Simulation summary

[r²SCAN] Ti2NiO5 (space group Cmcm): largest atomic moment = 1.61 μB, magnetisation = 0.00 T, lead of parallel spins over the best other order = -4 meV per magnetic atom
[r²SCAN] Ni2Sc3 (space group R-3): energy of the cheapest swap of two unlike atoms = 1.19 eV
[HSE06+TS (on r2SCAN+rVV10's structures, with its gain from restacking)] Nb2AgS4 (space group P3m1), scheme: MBD-FI, parts: layers: exfoliation energy in HSE06+TS = 43.8 meV/Å²
[r²SCAN] Al3Ti2C4 (space group P63/mmc): density = 3.86 g/cm³, energy above competing phases = 34 meV/atom, cohesive energy = 6.14 eV/atom, states at Fermi level = 0.14 per eV per atom